TmBi2O4Br in P4/mmm; HSE06; magnetic moment: 0.25 Bohr magnetons per atom
MnPt5 in Cmmm; r2SCAN+rVV10; magnetic moment: 0.86 Bohr magnetons per atom
B2FeIrSr in #119; r2SCAN+rVV10; magnetic moment: 0.22 Bohr magnetons per atom
PdSiV in #194; TM; magnetic moment: 0.14 Bohr magnetons per atom
Mn2RuC6P6 in P-31m; WC (remark: not the ground state); magnetic moment: 0.67 Bohr magnetons per atom
VSTe in R-3m; rev-vdW-DF2 (remark: doubtful); magnetic moment: 0.35 Bohr magnetons per atom
AlCrH6 in #148; PBEsol+U+SOC; magnetic moment: 0.37 Bohr magnetons per atom
CGaMn2 MAX phase in #194; r2SCAN; magnetic moment: 1.22 Bohr magnetons per atom
AlCl6Ru in #166, uniaxial strain ∥ [0001]: -2%; LDA (remark: not the ground state); magnetic moment: 0.00 Bohr magnetons per atom
AuO2F6 in P-1, at 2 GPa; r2SCAN+D3(BJ)-ATM; magnetic moment: 0.11 Bohr magnetons per atom
FeInLa2O6 in #148, keeping the La2GaFeO6 lattice; r2SCAN+rVV10; magnetic moment: 0.50 Bohr magnetons per atom
AuCoNa2O4 in #8, +1.5% (100) biaxial strain, out-of-plane dimension fixed; OFR2; magnetic moment: 0.00 Bohr magnetons per atom